Simulation summary

| compound | space group | theory | result |
|---|---|---|---|
| AgCN4H4 | P-1 | r2SCAN+rVV10 | rms vibrational amplitude of silver along a single axis at T = 0 K 0.053 Å; rms vibrational amplitude of carbon along a single axis at T = 0 K 0.068 Å; rms vibrational amplitude of nitrogen along a single axis at T = 0 K 0.074 Å; rms vibrational amplitude of hydrogen along a single axis at T = 0 K 0.137 Å |
| LaYCu2O2Se2 | #99 | r2SCAN meta-GGA | rms vibrational amplitude of lanthanum along a single axis at T = 0 K 0.033 Å; rms vibrational amplitude of yttrium along a single axis at T = 0 K 0.037 Å; rms vibrational amplitude of copper along a single axis at T = 0 K 0.059 Å; rms vibrational amplitude of oxygen along a single axis at T = 0 K 0.055 Å; rms vibrational amplitude of selenium along a single axis at T = 0 K 0.044 Å |
| PdSnF6 | #163 | r2SCAN meta-GGA | rms vibrational amplitude of palladium along a single axis at T = 0 K 0.038 Å; rms vibrational amplitude of tin along a single axis at T = 0 K 0.035 Å; rms vibrational amplitude of fluorine along a single axis at T = 0 K 0.066 Å |
| MnSnGeO6 | #102 | r2SCAN+U | rms vibrational amplitude of manganese along a single axis at T = 0 K 0.033 Å; rms vibrational amplitude of tin along a single axis at T = 0 K 0.029 Å; rms vibrational amplitude of germanium along a single axis at T = 0 K 0.032 Å; rms vibrational amplitude of oxygen along a single axis at T = 0 K 0.051 Å |
| Ba6Te5Se | C2/m | r2SCAN+rVV10 | rms vibrational amplitude of barium along a single axis at T = 0 K 0.042 Å; rms vibrational amplitude of tellurium along a single axis at T = 0 K 0.042 Å; rms vibrational amplitude of selenium along a single axis at T = 0 K 0.049 Å |
| MgCr2SnSe6 | #146 | r2SCAN meta-GGA | rms vibrational amplitude of magnesium along a single axis at T = 0 K 0.060 Å; rms vibrational amplitude of chromium along a single axis at T = 0 K 0.043 Å; rms vibrational amplitude of tin along a single axis at T = 0 K 0.038 Å; rms vibrational amplitude of selenium along a single axis at T = 0 K 0.041 Å |
| SrAgAs | P63/mmc | r2SCAN meta-GGA | rms vibrational amplitude of strontium along a single axis at T = 0 K 0.045 Å; rms vibrational amplitude of silver along a single axis at T = 0 K 0.044 Å; rms vibrational amplitude of arsenic along a single axis at T = 0 K 0.045 Å |
| Cd2TeS | #122 | r2SCAN+rVV10 | rms vibrational amplitude of cadmium along a single axis at T = 0 K 0.048 Å; rms vibrational amplitude of tellurium along a single axis at T = 0 K 0.042 Å; rms vibrational amplitude of sulfur along a single axis at T = 0 K 0.054 Å |
| Mg3PdO2(BO3)2 | #12 | r2SCAN meta-GGA | rms vibrational amplitude of magnesium along a single axis at T = 0 K 0.049 Å; rms vibrational amplitude of palladium along a single axis at T = 0 K 0.028 Å; rms vibrational amplitude of boron along a single axis at T = 0 K 0.050 Å; rms vibrational amplitude of oxygen along a single axis at T = 0 K 0.052 Å |
| La3AlCrSe7 | P1 | r2SCAN+rVV10 | rms vibrational amplitude of lanthanum along a single axis at T = 0 K 0.039 Å; rms vibrational amplitude of aluminum along a single axis at T = 0 K 0.052 Å; rms vibrational amplitude of chromium along a single axis at T = 0 K 0.048 Å; rms vibrational amplitude of selenium along a single axis at T = 0 K 0.044 Å |
| K2PdBrCl3 | #38 | r2SCAN+rVV10 | rms vibrational amplitude of potassium along a single axis at T = 0 K 0.066 Å; rms vibrational amplitude of palladium along a single axis at T = 0 K 0.045 Å; rms vibrational amplitude of bromine along a single axis at T = 0 K 0.053 Å; rms vibrational amplitude of chlorine along a single axis at T = 0 K 0.063 Å |
| La6Sb4O12Te3 | #227 | r2SCAN meta-GGA | rms vibrational amplitude of lanthanum along a single axis at T = 0 K 0.034 Å; rms vibrational amplitude of antimony along a single axis at T = 0 K 0.035 Å; rms vibrational amplitude of oxygen along a single axis at T = 0 K 0.059 Å; rms vibrational amplitude of tellurium along a single axis at T = 0 K 0.042 Å |
| MgMnP4O12 | #15 | r2SCAN+U | rms vibrational amplitude of magnesium along a single axis at T = 0 K 0.052 Å; rms vibrational amplitude of manganese along a single axis at T = 0 K 0.043 Å; rms vibrational amplitude of phosphorus along a single axis at T = 0 K 0.041 Å; rms vibrational amplitude of oxygen along a single axis at T = 0 K 0.061 Å |
| CaFeSn(PO4)3 | #161 | r2SCAN+U | rms vibrational amplitude of calcium along a single axis at T = 0 K 0.053 Å; rms vibrational amplitude of iron along a single axis at T = 0 K 0.040 Å; rms vibrational amplitude of tin along a single axis at T = 0 K 0.031 Å; rms vibrational amplitude of phosphorus along a single axis at T = 0 K 0.039 Å; rms vibrational amplitude of oxygen along a single axis at T = 0 K 0.062 Å |
| CaP4O11 | P21/c | r2SCAN meta-GGA | rms vibrational amplitude of calcium along a single axis at T = 0 K 0.049 Å; rms vibrational amplitude of phosphorus along a single axis at T = 0 K 0.045 Å; rms vibrational amplitude of oxygen along a single axis at T = 0 K 0.066 Å |
| full-Heusler Ni2HfSn | Fm-3m | r2SCAN meta-GGA | rms vibrational amplitude of nickel along a single axis at T = 0 K 0.052 Å; rms vibrational amplitude of hafnium along a single axis at T = 0 K 0.030 Å; rms vibrational amplitude of tin along a single axis at T = 0 K 0.034 Å |